First-principles data

Crystal & Space group & System & Functional & Remark & Result \\
\hline
MgYAlGe2 & P3m1 & - & BEEF-vdW & - & average DOS within approximately ±0.4 eV of the Fermi level 0.163 states/eV per atom \\
Sr3In7Ga4 & P-1 & neutral In vacancy (4-fold site), 28-atom cell & MS1 & - & average DOS within approximately ±0.4 eV of the Fermi level 0.374 states/eV per atom \\
neptunium disilicide & C2/c, #15 & - & DFT (r2SCAN) & doubtful: the cell isn't fully relaxed & average DOS within approximately ±0.4 eV of the Fermi level 0.696 states/eV per atom; largest local spin magnetic moment μ$_{spin}$ 3.730 Bohr magnetons \\
Ca$_2$Y$_3$S$_6$ & C2/m, #12 & neutral Ca vacancy (VCa), cell size N$_{atoms}$ = 33 & DFT (r2SCAN) & - & average DOS within approximately ±0.4 eV of the Fermi level 0.161 states/eV per atom \\
ZrMoSe$_3$Te & P3m1, #156 & As atom occupying a Se lattice site (AsSe) (site 2 of 3), 1 in every 12 substituted & SCAN+rVV10 & - & average DOS within approximately ±0.4 eV of the Fermi level 0.475 states/eV per atom \\
NbW$_2$Mo & F$\bar{4}$3m, #216 & Re atom occupying a W lattice site (ReW) (next to 4 Mo and 4 W), 1 in every 16 substituted & hybrid DFT (HSE06) & - & average DOS within approximately ±0.4 eV of the Fermi level 0.366 states/eV per atom \\
IrCu$_2$Al$_4$ & Cmmm, #65 & - & DFT (PBEsol) & - & average DOS within approximately ±0.4 eV of the Fermi level 0.221 states/eV per atom \\
δ3-molybdenum mononitride & - & - & rMS-RPBEl & - & average DOS within approximately ±0.4 eV of the Fermi level 0.373 states/eV per atom \\